DFT results

Within DD-r2SCAN, Si-site As paired with C-site Cl in 4H-silicon carbide (P63mc, hexagonal) (C(h) and Si(h) sites, M = 1 μB (q = +1) and 0 μB (q = 0)) (remark: depends on the cell's size) is found to have a total mass-weighted distortion ΔQ (+1/0) of 1.00 amu^½ Å and a ΔR_max between charge states +1 and 0 of 0.13 Å.
Interstitial Pt in zinc-blende GaAs (F-43m) (neutral) was studied in PBEsol (partly with r2SCAN force constants) + T-matrix (remark: not checked against measurements; rough, as an atom is too loosely held to be harmonic), where its lowest resonance frequency in phonon scattering from the phase shifts, including broad resonances equals 0.63 THz.
the reaction HfCpCl3* → HfCpCl2* + Cl* on Hf/N-terminated HfN(100) was studied in r2SCAN+rVV10//rev-vdW-DF2 (remark: this method puts whole depositions too far uphill), where its ΔE_rxn (species adsorbed separately) equals -0.07 eV.
Within HSE06 on r2SCAN geometries, a Zn atom (bonded to 5 O; to 4 O without the defect; 3.58 Å from the defect) at an O vacancy holding two H (charge 0; as two H on metals; the missing O was bonded to 2 Ga and 1 Zn; nearest metals Ga at 1.7 Å, Zn at 1.8 Å, Ga at 2.1 Å, Ga at 3.0 Å and Ga at 3.3 Å) in non-crystalline Ga-Zn oxide of metal composition Ga:Zn = 2:1 (remark: such values missed their lab check; a learned potential made the glass) is found to have a ⁶⁷Zn NMR quadrupolar coupling parameter C_Q of 15.6 MHz.
HF2⁻-mediated Si–N bond breaking in the Si(OH)3-NHSiH3 cluster model of silicon nitride in water (associative pathway, 2 additional explicit waters, etchant concentration 1 mol/L) was studied in B3LYP-D4/C-PCM (remark: this method missed its lab check; ωB97M-V's Si-N barriers are far below those from measured etch rates), where its Gibbs free energy rise ΔG (25 °C, between the two barrier-defining points of ωB97M-V) equals 59.7 kJ mol⁻¹.
Within r2SCAN+rVV10, an unsupported 8-cation-layer (011) slab cleaved from ferroelectric o-HfO2 (Pca21) (polar axis along c, 3 HF adsorbed on each surface per 37 Å² cell) (remark: not checked against measurements; the bare film is only metastable; sensitive to the arrangement of H) is found to have a Δ(E_vac − E_VBM) relative to the bare film (bulk VBM, mean of the two faces) of 1.34 eV.
Within r2SCAN+rVV10, the anatase polymorph of TiO2 with 2 Y and 1 W incorporated substitutionally at Ti sites for every 16 formula units (most stable arrangement identified, P1 cell fully relaxed at 0 GPa, ideal anatase axis convention with a ≤ b) (remark: not checked against measurements) is found to have a cell parameter a of 3.774 Å, a unit-cell dimension b of 3.845 Å, a c-axis lattice constant of 10.028 Å, a cell volume per formula unit of 36.37 Å3 and a maximum deviation of the cell angles from 90° of 0.2 degrees.
Within PBEsol, P42/nmc Hf0.5Zr0.5O2 containing 3.12 cation% La, 3.12 cation% Gd and compensating vacancies on 1.56% of O sites (relaxed lattice parameters and positions (zero stress), one Hf15Zr15LaGdO63 SQS, no configurational averaging) (remark: not checked against measurements; the tetragonal cell is distorted, and is tetragonal only on average; 4f levels left out) is found to have a computed band gap Eg (counting any defect levels) of 3.97 eV.